Task: estimate the r²SCAN result for La$_8$RhZn$_2$ (#12).
Answer: rhodium electric field gradient (V$_{zz}$) 2.53 ×10²¹ V/m², (V$_{xx}$ − V$_{yy}$)/V$_{zz}$ at the Rh site 0.79, zinc electric field gradient (V$_{zz}$) -2.67 ×10²¹ V/m², (V$_{xx}$ − V$_{yy}$)/V$_{zz}$ at the Zn site 0.30, magnitude of the Zn quadrupole coupling constant 7.87 MHz and max. NQR freq. (Zn) 2.32 MHz

Task: estimate the r²SCAN result for Cu$_3$Zn (#59).
Answer: mean Cu Bader volume 12.0 Å3 and mean Zn Bader volume 11.7 Å3

Q: What does r²SCAN give for Y$_2$ZrZn$_3$ (#164)?
A: The normalized volume derivative of the magnetic moment, (V/M)(dM/dV) is 1.29 and the bulk modulus of elasticity is 75.5 GPa.

Task: estimate the r²SCAN result for Ca$_6$Si$_2$O (#14).
Answer: ratio of bulk to shear moduli (K/G) 1.17, longitudinal speed of sound 5.77 km s⁻¹, shear-wave speed c$_s$ 3.65 km s⁻¹, Debye sound velocity v$_D$ 4.01 km s⁻¹, Debye temperature θ$_D$ 409 K and minimum lattice thermal conductivity κ$_{min}$ 0.85 W/mK

Task: estimate the r²SCAN result for TiV2Ru5B2 (P4/mbm).
Answer: magnitude of the V quadrupole coupling constant 2.36 MHz, max. NQR freq. (V) 0.496 MHz, boron electric field gradient (V$_{zz}$) 0.13 ×10²¹ V/m², (V$_{xx}$ − V$_{yy}$)/V$_{zz}$ at the B site 0.74, magnitude of the B quadrupole coupling constant 0.124 MHz and max. NQR freq. (B) 0.067 MHz

Task: estimate the r²SCAN result for Ag$_3$BiS$_3$ (#161).
Answer: ratio of bulk to shear moduli (K/G) 3.21, longitudinal speed of sound 2.64 km s⁻¹, shear-wave speed c$_s$ 1.24 km s⁻¹, Debye sound velocity v$_D$ 1.39 km s⁻¹, Debye temperature θ$_D$ 146 K and minimum lattice thermal conductivity κ$_{min}$ 0.35 W/mK

Task: estimate the r²SCAN result for MnNiIr2 (P4/mmm) (remark: metallic, and in good metals electrons carry most of the heat).
Answer: ratio of bulk to shear moduli (K/G) 1.83, longitudinal speed of sound 5.35 km s⁻¹, shear-wave speed c$_s$ 3.01 km s⁻¹, Debye sound velocity v$_D$ 3.35 km s⁻¹, Debye temperature θ$_D$ 424 K and minimum lattice thermal conductivity κ$_{min}$ 1.1 W/mK

Q: What does r2SCAN+rVV10 shifted to the HSE06 gap give for Ac$_2$GeBr$_2$ (#164)?
A: The calculated absorption onset relative to the band gap is 0.03 eV, the absorption threshold for vertical transitions at α = 10 μm⁻¹ is 1.10 eV, the absorption coefficient at 589 nm from direct transitions is 19 per μm and the limiting efficiency of a 0.5-micrometre-thick solar cell based on the direct absorption spectrum is 29.1 %.